Compound; Functional; Remark; Log10 of the forward rate constant in s⁻¹ (200 °C, per site at unit coverages); Log10 of the forward rate constant in s⁻¹ (300 °C, per site at unit coverages); Log10 of the forward rate constant in s⁻¹ (400 °C, per site at unit coverages)
elementary step Hf(NH2)Br* + H* → Hf(NH2)* + HBr* on Hf/N-terminated HfN(100); harmonic transition-state theory on RPBE//rev-vdW-DF2; "freeing the products takes more than this barrier; the path's real top is probably higher; probably too high; only an estimate, as no saddle converged; a reactant or product has no intact minimum"; -23.1; -16.6; -11.9